DFT results

Formula; Space group; Functional; Result; observed
Ag₂HgS₄Sn; No. 82; DFT-HSE06; theoretical band gap 1.09 eV; Ag2HgS4Sn (wurtzite-stannite, Pmn21): band gap = 1.32 eV
HfFeP; P-62m; DFT-r2SCAN; magnetic moment per atom 0.00 Bohr magnetons per atom; -
N₆Ra; No. 97; a fit to the RPA's screening (on r2SCAN's bands); range-separation parameter 1.30 Å⁻¹; -
LaNaO₄Pb; No. 26; DFT-r2SCAN; "crystal density 6.95 g/cm3; atomisation energy per atom 4.88 eV/atom"; -
NaMn3N4; Pm-3m; DFT-r2SCAN; magnetic moment per atom 0.34 Bohr magnetons per atom; -
F₈Fe₃Na₂; No. 160; DFT-PBE; volume per atom 13.2 Å³ per atom; -
AlLi₈Sn; No. 166; DFT-r2SCAN; theoretical band gap 0.00 eV; -
Mn2CoPt4; P2/m; DFT-r2SCAN; "largest atomic magnetic moment 4.04 μ_B; μ_0M 0.00 T; Fermi-level spin polarization magnitude 0.0 %; lowest energy among non-FM spin configurations, referenced to FM -55 meV per magnetic atom"; -
CuLiTe₂Zn; No. 115; HSEsol; volume per atom 22.9 Å³ per atom; -
MnFeNi2; Fm-3m; DFT-r2SCAN; "largest atomic magnetic moment 3.72 μ_B; μ_0M 2.10 T; Fermi-level spin polarization magnitude 78 %; lowest energy among non-FM spin configurations, referenced to FM 36 meV per magnetic atom"; -
AlPdTi; No. 189; DFT-r2SCAN; magnetic moment per atom 0.07 Bohr magnetons per atom; -
Bi₂FeLu₆; No. 189; DFT-r2SCAN; magnetic moment per atom 0.10 Bohr magnetons per atom; -